DFT results

rev-vdW-DF2 predicts that an antiparallel bilayer of SnSe2 in AbC AcB stacking (at +2% biaxial strain, sites lettered from the bottom, anions in capitals) (remark: not checked against measurements) has an electrostatic potential offset between vacuum plateaus (top minus bottom) of 38.4 mV, an interlayer shear mode (SM) frequency for rigid layers of 20.2 cm⁻¹, an interlayer breathing mode frequency in the rigid-layer approximation of 28.3 cm⁻¹ and a ΔV (electrostatic potential averaged over atomic sites, top layer − bottom layer) of 43.1 mV.

HSE06-D3(BJ) on r²SCAN+rVV10 geometries predicts that a 5-layer stack of BN in Ab Ca Ab Ca Ac stacking (anion positions in capital letters, lowest atomic plane first) (remark: not checked against measurements) has an electrostatic potential offset between vacuum plateaus (top minus bottom) of -114.2 mV and an out-of-plane 2D polarization (positive upward) of -1.011 pC/m.

HSE06-D3(BJ) on r²SCAN+rVV10 geometries predicts that a bilayer of WSSe (Se-W-S from the bottom) on MoSSe (S-Mo-Se from the bottom) midway between AbA BcB and AbA CaC stacking (stacking listed bottom to top, anions in uppercase, layers strained to a common in-plane lattice constant) (remark: not checked against measurements) has an electrostatic potential offset between vacuum plateaus (top minus bottom) of 57.3 mV.

HSE06-D3(BJ) on r²SCAN+rVV10 geometries predicts that a bilayer of MoSSe (S-Mo-Se from the bottom) in AbA CbC stacking (anion positions in capital letters, lowest atomic plane first) (remark: not checked against measurements) has an electrostatic potential offset between vacuum plateaus (top minus bottom) of 1485.3 mV.

rev-vdW-DF2 predicts that a parallel bilayer of SnS2 on GaS midway between AbbA BcA and AbbA CaB stacking (stacking listed bottom to top, anions in uppercase, layers strained to a common in-plane lattice constant) (remark: not checked against measurements) has an electrostatic potential offset between vacuum plateaus (top minus bottom) of -40.7 mV.

HSE06-D3(BJ) on r²SCAN+rVV10 geometries predicts that a bilayer van der Waals heterostructure of PtS2 on GaS in the antiparallel AbbA CbA configuration (stacking listed bottom to top, anions in uppercase, layers strained to a common in-plane lattice constant) (remark: not checked against measurements) has an electrostatic potential offset between vacuum plateaus (top minus bottom) of -136.8 mV.

HSE06-D3(BJ) on r²SCAN+rVV10 geometries predicts that a 5-layer stack of WSe2 in AbA CaC AbA BaB AbA stacking (anion positions in capital letters, lowest atomic plane first) (remark: not checked against measurements) has an electrostatic potential offset between vacuum plateaus (top minus bottom) of -0.9 mV and an out-of-plane 2D polarization (positive upward) of -0.008 pC/m.

optB86b-vdW predicts that the WSSe/WSe2 bilayer (AbA CaC stacking, top layer ordered S-W-Se from the interface outward) (stacking listed bottom to top, anions in uppercase, layers strained to a common in-plane lattice constant) (remark: not checked against measurements) has an electrostatic potential offset between vacuum plateaus (top minus bottom) of 695.5 mV, an interlayer shear mode (SM) frequency for rigid layers of 14.5 cm⁻¹ and an interlayer breathing mode frequency in the rigid-layer approximation of 26.4 cm⁻¹.

optB86b-vdW predicts that an antiparallel bilayer of boron phosphide on MoS2 in AbA Ac stacking (stacking listed bottom to top, anions in uppercase, layers strained to a common in-plane lattice constant) (remark: not checked against measurements) has an electrostatic potential offset between vacuum plateaus (top minus bottom) of 164.2 mV.

HSE06-D3(BJ) on r²SCAN+rVV10 geometries predicts that a 5-layer stack of MoS2 in AbA BcB CaC AbA BaB stacking (anion positions in capital letters, lowest atomic plane first) (remark: not checked against measurements) has an electrostatic potential offset between vacuum plateaus (top minus bottom) of -154.6 mV and an out-of-plane 2D polarization (positive upward) of -1.369 pC/m.

rev-vdW-DF2 gives a bilayer of MoSSe (Se-Mo-S from the bottom) on WSe2 midway between AbA BcB and AbA CaC stacking (stacking listed bottom to top, anions in uppercase, layers strained to a common in-plane lattice constant) (remark: not checked against measurements) an electrostatic potential offset between vacuum plateaus (top minus bottom) of -769.5 mV.

DFT-LDA gives a stack of α-In2Se3-type Ga2Se3 (fourfold side up), α-In2Se3-type Ga2Se3 (fourfold side down) and α-In2Se3-type Ga2Se3 (fourfold side down) (bottom to top) in AcBbA BcCaB CaAbC stacking (anion positions in capital letters, lowest atomic plane first) (remark: not checked against measurements; rough, as the gap is nearly or fully closed) an electrostatic potential offset between vacuum plateaus (top minus bottom) of -794.3 mV and an out-of-plane 2D polarization (positive upward) of -7.033 pC/m.